Q: What does ωB97M-V/SMD//B3LYP-D4 with no outer waters give for aqueous [Ni(NH2OH)2(H2O)4]²⁺ (octahedral, triplet, ligand bound by 2 amine N, protonated at O on N ×2; ligand, in any protonation state: hydroxylamine)?
A: The E(HOMO) is -10.316 eV, the LUMO energy (may be a diffuse state) is 0.504 eV, the solvation energy from a continuum solvent model is -853.2 kJ mol⁻¹ and the dipole moment relative to the centre of mass is 3.80 D.

Q: What does r²SCAN give for an O vacancy in monoclinic zirconia (space group P2_1/c) (O site, CN = 3 (Zr), d_avg = 2.09 Å, M = 1 μB (q = +1), 0 μB (q = 0), metastable at q = 0) (remark: the host also self-traps holes; such values missed their lab check)?
A: The spectral width of the emission at T = 0 K (h⁺ capture, initial q = 0) is 0.49 eV.

Task: estimate the detailed balance with unit sticking on RPBE//rev-vdW-DF2 result for CH2CHCHCO_ads on iridium (211) (remark: the same calculation in rev-vdW-DF2 missed its lab check on binding energies).
Answer: log10 of the thermal desorption rate constant k_des in s⁻¹ at 200 °C -6.8, log10 of the thermal desorption rate constant k_des in s⁻¹ at 300 °C -2.4 and log10 of the thermal desorption rate constant k_des in s⁻¹ at 400 °C 0.7

Task: estimate the r2SCAN+rVV10 result for the tetragonal polymorph of ZrO2 (P42/nmc) with 6.25% of its cation sites taken by In and 6.25% by Ta (σ = 0, single SQS configuration, Zr28In2Ta2O64) (remark: not checked against measurements).
Answer: smallest of the three pseudocubic lattice parameters 5.079 Å, intermediate pseudocubic lattice parameter 5.081 Å and longest pseudocubic lattice constant 5.220 Å

Q: What does LDA give for TiO2:Y (rutile, 2 Y_Ti + 1 V_O in 8 f.u.) (most stable candidate in the search, (101) layer of P1 symmetry locked in plane to the IrO2 lattice, rutile prototype axes) (remark: the same calculation in r2SCAN+rVV10 missed its lab check; the rutile cell is partly reconstructed; the cell is polar, so this may be a frozen ferroelectric's response; r2SCAN+rVV10 missed a lab check of how strain shifts anatase's soft mode; undoped rutile TiO2 comes out much too soft)?
A: The soft-mode wavenumber along a is 92 cm⁻¹, the wavenumber of the soft transverse optical phonon polarised along b is 92 cm⁻¹, the soft-mode frequency (E ∥ c) is 92 cm⁻¹, the fractional soft-mode contribution to ε_ion along a is 0.10, the b-axis soft-mode contribution normalized to the b-axis ionic dielectric constant is 0.08 and the fractional soft-mode contribution to ε_ion along c is 0.30.

Task: estimate the PBE0-D3(BJ) result for gaseous TiCl3(NEtMe).
Answer: molecular dipole 4.28 D, HOMO eigenvalue -7.59 eV, calculated HOMO–LUMO gap 4.80 eV, zero-point correction 301.4 kJ mol⁻¹, standard absolute molar entropy, 298 K 463 J/(mol K) and wavenumber of the strongest IR-active mode in the harmonic approximation 482 cm⁻¹

Q: What does ωB97M-V//ωB97X-D3(BJ) give for the gas-phase dissociation Me2NNH2 → CH3NNH2 + CH3 (parent molecule: 1,1-dimethylhydrazine) (remark: not checked against measurements)?
A: The BDE at 0 K is 2.68 eV.

Task: estimate the r²SCAN result for a Ga atom (bonded to 5 O; 2.88 Å from the defect) at interstitial H (charge -1; as a hydroxyl; nearest metals Ga at 2.3 Å, In at 2.7 Å, Ga at 2.9 Å, In at 2.9 Å and Ga at 2.9 Å) in amorphous 2:2:1 indium-gallium-zinc oxide (remark: not checked against measurements; a learned potential made the glass; metals trap two of the electrons, and in HSE06 such forms are almost never as stable as charge +1; without the cell's charged background, about 0.2 eV higher per unit of positive charge; with the core hole its sign may differ).
Answer: initial-state gallium 1s core-electron binding energy minus its mean value in the film without defects -0.21 eV and Ga 1s BE shift (initial state only, same atom, defective minus pristine) 0.09 eV